First-principles data

| compound | space group | case | theory | remark | result |
|---|---|---|---|---|---|
| 4H-SiC | P63mc | Al on Si's site next to Si on C's site, on the quasi-cubic site of C and the quasi-cubic site of Si, net spin 1 μB at charge 0 and 0 μB at charge -1 | HSE06 + one-dimensional multiphonon theory | the pair isn't bound at some charges; other routes probably dominate; such values missed their lab check badly, and real capture can be far faster | direct multiphonon capture cross-section at 150 K (hole capture at charge -1) 1.9e-20 cm²; direct multiphonon capture cross-section at 450 K (hole capture at charge -1) 2.6e-20 cm²; direct multiphonon capture coefficient at 300 K (hole capture at charge -1) 1.5e-13 cm³/s; activation energy of the capture cross-section near 300 K (hole capture at charge -1) 0.01 eV |
| single Mg adatom on clean AlN(10$\bar{1}$0) | - | - | transition-state theory on r2SCAN+rVV10 | this method missed its lab check on barriers | rate per path of hopping in the easiest direction (25 °C) 3.8e+09 s⁻¹; rate per path of hopping in the easiest direction (100 °C) 1.5e+10 s⁻¹; rate per path of hopping in the easiest direction (250 °C) 7.3e+10 s⁻¹; rate per path of hopping in the easiest direction (400 °C) 1.8e+11 s⁻¹ |
| the aqueous cleavage of the Si-N bond of Si(NHSiH3)(NH2)2-NHSiH3 (a cluster model of silicon nitride) by HF2⁻ with NH4⁺ | - | 3 further explicit waters, etchant at 1 mol/L, its parts already together, associative path | PBE0-D3(BJ)/SMD//B3LYP-D4 | this method missed its lab check; probably overstates the barrier, as another protonated group would leave first; ωB97M-V's Si-N barriers are far below those from measured etch rates | Gibbs energy barrier at 25 °C (largest rise from the reactants or any minimum reached first) 47.8 kJ/mol; log10 of the Eyring rate per bond in s⁻¹ (25 °C, 1 mol/L of preassociated etchant) 4.4 |
| amorphous InGaZnO$_4$ capped with amorphous Al$_2$O$_3$ | - | Al atom (bonded to 4 O at 1.77 to 1.96 Å and 1 F at 1.78 Å; bonded to the added F; 3.3 Å into the amorphous Al2O3 from the other interface) at an O vacancy with added 2 F (charge 0; 5.6 Å into the amorphous Al2O3 from the interface) in a stack | PBEsol ΔSCF on HSE06 geometries | atoms' shifts narrowly missed their lab check; one small model of the interface; the frozen core made Al's shifts 12% off in test molecules | core-level Al 2p binding-energy shift (relative to the same atom without the defect) 0.45 eV; initial-state part of the Al 2p shift (relative to the same atom without the defect) 0.39 eV; final-state (screening) part of the Al 2p shift (relative to the same atom without the defect) 0.06 eV |
| GaN (gallium(III) nitride) | - | Fe$_{i}$, spin magnetic moments of 4 and 3 μB in charge states +2 and +1, respectively | HISS + one-dimensional multiphonon theory with HSE06 coupling | from an extrapolated curve; such values missed their lab check badly, and real capture can be far faster | direct multiphonon capture cross-section at 300 K (hole capture at charge +1) 1.3e-24 cm² |
| Si$_{0.5}$Ge$_{0.5}$(100) (2×1), H-capped on every dimer atom, with 1.6 nm⁻² of the H exchanged for Cl | - | recoil ejection of Cl from the surface, momentum imparted along the outward normal to the topmost atom, Cl, held to the surface by 1 Cl-Si bond, 1.22 nm² surface cell at 0 K | r2SCAN | not checked against measurements | frozen-atom removal energy (to take neutral Cl far away with every atom frozen) 4.16 eV |
| Co segregated at the Σ9 (221)[1$\bar{1}$0] symmetric tilt grain boundary in fcc Ir | - | most open Ir substitutional site, solute coverage 1/0.89 nm⁻² | r2SCAN | this method missed its lab check | segregation energy from a substitutional site in bulk Ir (negative if bound) -0.04 eV |
| Al transport along the coincidence interface of Rh(111) with SiO$_2$(0001) (α-quartz, O-terminated) | - | surface cell ratio 13:4, misorientation 13.9°, ε1 = -1.5% and ε2 = -1.5% in SiO$_2$ | PBEsol | the same calculation in r2SCAN missed its lab check; an idealized interface; metastable, as the host can rebuild around the defect | migration barrier of the Al interstitial or interstitialcy (along [-101]) 1.43 eV; migration barrier of the Al interstitial or interstitialcy (along [1-21]) 1.43 eV |
| hydroxylated (010) surface of β-Ga$_2$O$_3$ with OH densities of 5.8 nm⁻² (terminal) and 5.8 nm⁻² (bridging) | - | surface Ga atom (bonded to 5 O, and to Cl of the adsorbate; 1.7 Å below the adsorbate-free surface's top heavy atom) beside reacted HCl (split into Cl (on Ga) and H (on O)), 0.73 nm⁻² coverage | r2SCAN on r2SCAN+rVV10 geometries | other products may be lower | Bader charge of Ga (ground state) 1.95 e; Bader charge of Ga (with the core hole, counting its charge) 2.33 e |
| GaAl7N8 | Cm | Ca on Ga's site, an ordered alloy | DD-RSH-CAM | - | distance from the Ca atom to its nearest neighbour, N (charge +2) 2.14 Å; displacement of the Ca atom from the lattice site (charge +2) 0.13 Å; distance from the Ca atom to its nearest neighbour, N (charge +1) 2.17 Å; displacement of the Ca atom from the lattice site (charge +1) 0.14 Å; distance from the Ca atom to its nearest neighbour, N (charge 0) 2.17 Å; displacement of the Ca atom from the lattice site (charge 0) 0.12 Å |
| orthorhombic CoYGe$_2$ | Cmcm, no. 63 | - | LAK | not checked against measurements | Fermi surface area summed over both spins 22.4 Å⁻²; mean Fermi velocity 6.05 ×10⁵ m/s; density of states at the Fermi level 0.411 states/(eV atom) |
| hydroxylated monoclinic HfO2(-111), with 2.3 terminal OH and 2.3 bridging OH per nm² | - | reaction O-H* + O-Sn(NMe2)3* → (O)2Sn(NMe2)2* + HNMe2 (later ligand exchange; following O-H* + Sn(NMe2)4 → O-Sn(NMe2)3* + HNMe2; the grafted Sn is bonded to two O of the surface), 1.31 nm² cell | RPBE//r2SCAN+rVV10 | r2SCAN+rVV10 missed its lab check on barriers; other bonds change too | overall barrier (largest rise from any state to a later one, desorption included) 1.14 eV |
| clean TiO$_2$-terminated tetragonal SrTiO$_3$(001) surface after substitution of 7.4 O nm⁻² by 2 F each | - | lateral cell area of 1.21 nm² | r2SCAN+rVV10 | a rebuilt layer, which a real surface needn't reach; the slab may be too thin | highest occupied level of the slab's upper half (relative to vacuum) -7.01 eV; lowest unoccupied level of the slab's upper half (relative to vacuum) -4.11 eV |
| Sr,W-codoped polar orthorhombic HfO$_2$ (Pca2₁) with 3.12% Sr and 3.12% W on the cation sites | - | unstressed, a single quasi-random Hf$_{30}$SrWO$_{64}$ supercell, uniform P reversal in which polar and spacer layers trade places | PBEsol | not checked against measurements; another path to the same state is lower | switching barrier 67.7 meV per formula unit |
| reaction Ni(CH2CHCH)* → Ni* + CH2CHCH* on Ni-terminated δ-Ni2Si(100) (axes b < a < c) precovered with 8.6 SiCl per nm² | - | simulation cell of 1.05 nm² in the surface plane | harmonic transition-state theory on rev-vdW-DF2 | this method missed its lab check on clean surfaces' barriers; the layer rearranges into a lower form than its reference; the surface itself rearranges; the layer rearranges into a higher form than its reference, and a lower one may exist; the layer has a lower arrangement that the search missed; the barrier may be far too high, as the path may not begin at the reactant's lowest pose; the saddle has no imaginary mode on a rigid slab | log10 of the backward rate constant in s⁻¹ (300 °C, per site at unit coverages) 6.9 |
| H_i point defect near the interface of a-Al$_2$O$_3$ on a-SiO$_2$ | - | on the a-SiO$_2$ side, 4.3 Å from interface 2, bonds: 1 O at charge +1, 1 Si at charge -1, Fermi level at the valence band maximum of a-Al$_2$O$_3$, chemical potential from H$_2$ molecules | HISS | one site in one model; not checked against measurements | formation energy (charge -1) 6.32 eV |